Calculated properties

orthorhombic InZrSb2(010) surface (Amm2), 4.0 Å slab by HSE06 (remark: doubtful: it includes the strain energy of another functional's geometry) → surface formation energy 0.81 J/m^2
Y2RuCo (Fm-3m), (110) surface, 9.4 Å film by SevenNet-l3i5 (machine-learned potential) → surface formation energy 0.94 J/m^2
RuB (Immm), (010) surface, 9.8 Å film by PET-OMAD-S (machine-learned potential) → surface formation energy 3.40 J/m^2
tetragonal RhIrLaSb2(100) surface (P4/nmm), 9.1 Å slab by PBEsol → surface formation energy 1.01 J/m^2
cubic RhNaRb2F6(110) surface (Fm-3m), 6.0 Å slab by PET-MAD-S 1.6+D3(BJ) (machine-learned potential) → surface formation energy 0.67 J/m^2
hexagonal MoW2TaN4(11-20) surface (P-6m2), 5.7 Å slab by AM05 (remark: doubtful: it includes the strain energy of another functional's geometry) → surface formation energy 2.74 J/m^2
tetragonal PtMo2Ti3(110) surface (P4/mmm), 6.7 Å slab by r²SCAN+SOC (remark: doubtful: it includes the strain energy of another functional's geometry) → surface formation energy 2.30 J/m^2
tetragonal Zn5Au2Co(100) surface (I4/mmm), 7.9 Å slab by PBEsol → surface formation energy 1.28 J/m^2
tetragonal SnZn2AuSr(100) surface (I4mm), 6.7 Å slab by SevenNet-l3i5 (machine-learned potential) → surface formation energy 0.53 J/m^2
trigonal Ag2AuLa6(10-11) surface (P-3m1), 8.5 Å slab by HSE06 (remark: doubtful: it includes the strain energy of another functional's geometry) → surface formation energy 0.83 J/m^2
cubic PdRhY2(110) surface (Fm-3m), 9.7 Å slab by PBEsol → surface formation energy 1.22 J/m^2
orthorhombic BiNb5(100) surface (Cmmm), 4.6 Å slab by HSE06 (remark: doubtful: it includes the strain energy of another functional's geometry) → surface formation energy 1.82 J/m^2
HfTe (P-6m2), (11-20) surface, 9.2 Å film by r2SCAN → surface formation energy 1.06 J/m^2
monoclinic Al2InSb3(100) surface (C2), 20.0 Å slab by PBEsol+D3 (remark: doubtful: it includes the strain energy of another functional's geometry) → surface formation energy 0.70 J/m^2
monoclinic Al3CuAg4(110) surface (P2/m), 9.8 Å slab by N12 (remark: doubtful: it includes the strain energy of another functional's geometry) → surface formation energy 0.96 J/m^2
NiAgCu2 (R3m), (11-20) surface, 7.9 Å film by PBEsol → surface formation energy 1.61 J/m^2
YInO3 (Pnma), (100) surface, 11.6 Å film by HSE06 → surface formation energy 1.27 J/m^2
Ti6RhNi5 (C2/m), (100) surface, 6.4 Å film by PBEsol → surface formation energy 2.13 J/m^2
rhombohedral TaSc6O12(10-11) surface (R-3), 11.8 Å slab by GAM (remark: doubtful: it includes the strain energy of another functional's geometry) → surface formation energy 1.11 J/m^2
orthorhombic TaYN2O(010) surface (Pmc21), 18.4 Å slab by SevenNet-0 (machine-learned potential) → surface formation energy 0.68 J/m^2
rhombohedral AlZn3Y4(10-10) surface (R-3m), 7.2 Å slab by r2SCAN → surface formation energy 1.31 J/m^2
monoclinic Mo5Sc(100) surface (C2/m), 4.8 Å slab by PBEsol → surface formation energy 3.59 J/m^2
tetragonal AuAgCs2Cl2Br4(100) surface (I4/mmm), 15.1 Å slab by r2SCAN → surface formation energy 0.16 J/m^2
MoPtNi2 (I-4m2), (100) surface, 3.6 Å film by PBEsol → surface formation energy 2.81 J/m^2